InScN$_2$ [R3m, No. 160]; LDA; formation energy from the elements -1.1 eV atom⁻¹
MgCdZn8Se10 [P3m1]; PBE (remark: doubtful: it includes the strain energy of another functional's geometry); formation energy from the elements -0.7 eV atom⁻¹
Heusler AuCuZn$_2$; revPBE; formation energy from the elements -0.2 eV atom⁻¹
TaSbO$_5$ [P2/m, No. 10]; LDA (remark: doubtful: it includes the strain energy of another functional's geometry); formation energy from the elements -2.3 eV atom⁻¹